First-principles data

DD-r2SCAN run on monoclinic hafnium oxide (P21/c, No. 14), complex formed by a Mg substitutional on Hf and a Mg substitutional on Hf (Mg_Hf–Mg_Hf), lowest-energy structure taken separately for each charge (remark: not checked against measurements) finished: relaxation volume (charge -2, Fermi level at the valence band top) = 1.9 Å³, relaxation volume (charge -2, Fermi level at the conduction band bottom) = -0.6 Å³, slope of the formation energy with tensile biaxial strain in the (001) plane (charge -2, Fermi level at the valence band top) = -21 meV/%, slope of the formation energy with tensile strain under uniaxial stress along [100] (charge -2, Fermi level at the valence band top) = -113 meV/%
DFT (r2SCAN) run on quartz (silica) (P3221, No. 154), complex formed by the Cu interstitial and a C substitutional on O (Cu_i–C_O), lowest-energy structure taken separately for each charge (remark: the spin is unsure; not checked against measurements) finished: relaxation volume (charge +1, Fermi level at the valence band top) = 17.3 Å³, relaxation volume (charge +1, Fermi level at the conduction band bottom) = 32.2 Å³
hybrid DFT (HSE06) run on 3C-silicon carbide, vanadium substitutional on Si, lowest-energy structure taken separately for each charge (remark: not checked against measurements) finished: relaxation volume (charge 0) = 3.7 Å³, slope of the formation energy with tensile biaxial strain in the (001) plane (charge 0, minimum over orientations) = -86 meV/%, slope of the formation energy with tensile biaxial strain in the (001) plane (charge 0, maximum over orientations) = -44 meV/%, slope of the formation energy with tensile strain under uniaxial stress along [110] (charge 0, minimum over orientations) = -45 meV/%, slope of the formation energy with tensile strain under uniaxial stress along [110] (charge 0, maximum over orientations) = -23 meV/%
RPBE run on fcc cobalt, substitutional Sb dopant (Sb_Co) (remark: this method missed its lab check) finished: relaxation volume = 8.5 Å³, slope of the formation energy with tensile biaxial strain in the (111) plane = -146 meV/%, slope of the formation energy with tensile strain under uniaxial stress along [100] = -27 meV/%
DD-r2SCAN run on alpha-alumina, complex formed by a Ga substitutional on Al and a C substitutional on O (Ga_Al–C_O), lowest-energy structure taken separately for each charge (remark: not checked against measurements) finished: relaxation volume (charge 0) = 8.1 Å³
hybrid DFT (HSE06) run on monoclinic ZrO2 (P21/c), interstitial Mn, in the lowest form on its migration path (remark: a rival form or path lies close; not checked against measurements) finished: relaxation volume (charge +2, Fermi level at the valence band top) = 7.2 Å³, relaxation volume (charge +2, Fermi level at the conduction band bottom) = 6.1 Å³
DFT (r2SCAN) run on tantalum disilicide (TaSi2) (P6222, No. 180), H hopping between interstitial positions, H surrounded by 3 Si and 1 Ta at the rate-determining saddle point for three-dimensional diffusion (remark: rough, from a coarse k-mesh) finished: relaxation volume = 2.9 Å³
DFT (r2SCAN) run on nickel monosilicide (NiSi) (Pnma, No. 62), P hopping between interstitial positions, stable site: P on an Si site with the Si kicked out, topmost saddle for [010] hopping, P surrounded by 4 Si and 6 Ni (remark: rough, from a coarse k-mesh) finished: relaxation volume = 16.1 Å³